{"formula": "Mg2Hg4Se3S3", "sg": "P1", "xc": "r2SCAN+D3(BJ)", "theoretical band gap [eV]": 0.84}
{"formula": "InB3Sb2As2", "sg": "Amm2", "xc": "GGA-PBEsol", "volume [Å³/atom]": 19.0}
{"formula": "InAl3P4", "sg": "Pmm2", "case": "fixed InAl3As4 cell", "xc": "HSE", "remark": "without LO-TO splitting", "highest zone-center phonon [cm-1]": 391}
{"formula": "Cd6SSeTe4", "sg": "P3m1", "xc": "HSE", "theoretical band gap [eV]": 0.00}